With r²SCAN, we obtain for IrPtSi2 in Pmc2_1, orthorhombic a DOS within ~0.2 eV of EF of 0.131 states/eV per atom, a Voigt–Reuss–Hill shear modulus of 105.6 GPa, an E_VRH of 271.9 GPa, a Poisson's ratio from the Hill-averaged bulk and shear moduli of 0.287, a polycrystalline longitudinal sound velocity of 5.302 km s⁻¹ and a speed of sound (shear waves, polycrystal) of 2.897 km s⁻¹.
With HSE06, we obtain for Ca2LaYGa4Si4 in C2/m, monoclinic (at the lattice parameters of Ca2LaYAl4Si4) a computed energy gap of 0.00 eV.
Calculations on Rb2AgYF6 in Fm-3m, cubic with PBEsol yield an average volume per atom of 18.6 A^3/atom.
Calculations on CdBe2HgSe4 in I-42m, tetragonal with HSE06 yield a computed energy gap of 1.99 eV.
With optB86b-vdW, we obtain for Mo2CrRuN4 in P-3m1, trigonal (9% unlike-species pairs, P-3m1 ordering) (remark: doubtful: it includes the strain energy of another functional's geometry) a total energy minus that of the P-3m1 configuration in which 18% of pairs are unlike of 85.47 meV per atom.
Calculations on InGaAlN3 in I2_12_12_1, orthorhombic with r²SCAN (remark: doubtful: a label or description may not fit the structure that was computed) yield an average volume per atom of 12.3 A^3/atom.
Calculations on CrCo3 in Pm-3m with PBEsol yield a DOS within ~0.2 eV of EF of 1.457 states/eV per atom, a Fermi-surface average of vF of 2.060 10⁵ m/s, a Voigt–Reuss–Hill shear modulus of 173.2 GPa, an E_VRH of 434.3 GPa, an elastic stiffness coefficient c11 of 459.1 GPa and an elastic stiffness coefficient c12 of 211.4 GPa.
With PBEsol+D3(BJ), we obtain for C6H22Cl4N2Sn in P-1 a computed direct band gap of 4.446 eV.
With PBEsol, we obtain for MnCN2 in P6_3/mmc, hexagonal (at the lattice parameters of CoCN2) a net magnetic moment μ of 0.57 μ_B/atom.
With r²SCAN, we obtain for a 2D sheet of W2MoS6 a lattice parameter a of 5.515 angstrom, a nearest-neighbor distance averaged over all atoms of 2.408 angstrom and a thickness t measured between outermost atomic centres of 3.113 angstrom.
Calculations on C6N4 in P21/c (+1.6% biaxial strain in the (010) plane, other dimensions held) with r2SCAN+D3(BJ) yield a nearest-neighbor distance averaged over all atoms of 1.201 angstrom, a min. C–1NN distance of 1.159 angstrom and a largest C–ligand distance in the first coordination shell of 1.418 angstrom.
With r²SCAN, we obtain for BaZr4O9 in Pmmn, orthorhombic (at the lattice parameters of BaTi4O9) a computed direct band gap of 3.800 eV.
With r2SCAN+rVV10, we obtain for MnTe2 in Fd-3m, cubic a net magnetic moment μ of 1.03 μ_B/atom.
With PBEsol, we obtain for NdRh6Ge4 in P-6m2, hexagonal (under 8 GPa) an average volume per atom of 14.8 A^3/atom.
With HSE06, we obtain for K3Na2AuO2Te in P-4m2, tetragonal (+1% (001) biaxial strain) an ε⊥ (normal to the (001) plane) of -0.463 %.
With GFN1-xTB (tight binding), we obtain for SnGeSi3 in Imm2, orthorhombic an average volume per atom of 24.1 A^3/atom.